DFT results

the decomposition of (CH3)2NNH2* into CH3N(CH2)NH2* and H* over Ru(0001) with MeCp preadsorbed at 1.9 × 10¹⁴ cm⁻² (lateral cell area: 1.59 nm²) was studied in harmonic transition-state theory on rev-vdW-DF2 (remark: this method missed its lab check on clean surfaces' barriers; any barrier to entering the layer is left out; may be too fast, as any rise to the separated fragments isn't counted), where its base-10 logarithm of the reaction probability per incident gas molecule at 300 °C, if not blocked by the layer equals 0.0. the formation of CH3CH(CH2)OH* and H* from CH3CH(CH3)OH* on the Rh(111) slab with Cp preadsorbed at a surface density of 1.9 nm⁻² (lateral cell area: 1.57 nm²) was studied in harmonic transition-state theory on optB88-vdW//rev-vdW-DF2 (remark: the same calculation in rev-vdW-DF2 missed its lab check on clean surfaces' barriers; any barrier to entering the layer is left out; may be too fast, as any rise to the separated fragments isn't counted), where its base-10 logarithm of the reaction probability per incident gas molecule at 300 °C, if not blocked by the layer equals -3.4. Within harmonic transition-state theory on r²SCAN+rVV10//rev-vdW-DF2, the reaction MoHCp(CO)3* → MoCp(CO)3* + H* on Mo(110) precovered with 1.7 (Cp) per nm² (lateral cell area: 1.75 nm²) (remark: the same calculation in rev-vdW-DF2 missed its lab check on clean surfaces' barriers; may be too fast, as any rise to the separated fragments isn't counted) is found to have a base-10 logarithm of the reaction probability per incident gas molecule at 300 °C, if not blocked by the layer of 0.0.